First-principles data

| Formula | Space group | Functional | Unit-cell edge length a [Å] | Length of lattice vector b [Å] | Unit-cell parameter c [Å] |
|---|---|---|---|---|---|
| PrCoP4 | Pbam | DFT-PBE | 8.118 | 15.88 | 3.536 |